First-principles data

We ran LAK on r²SCAN geometries on an O atom (neighbours Zn at 2.07 Å (which has 4 O), Zn at 2.07 Å (4 O), In at 2.09 Å (4 O), In at 2.21 Å (5 O); 2.73 Å from the defect) at an O vacancy (charge +2; the missing O was bonded to 2 In, 1 Ga and 1 Zn; nearest metals Zn at 1.9 Å, Ga at 2.0 Å, In at 2.3 Å, In at 3.1 Å and In at 3.6 Å) in amorphous InGaZnO4 of low density (5.24 g/cm³) (remark: such values missed their lab check; a learned potential made the glass; includes a lasting rearrangement of the glass; the sign means little, as η is near 1) and found that its ¹⁷O NMR quadrupolar coupling parameter C_Q is -2.27 MHz and its EFG tensor asymmetry is 0.91.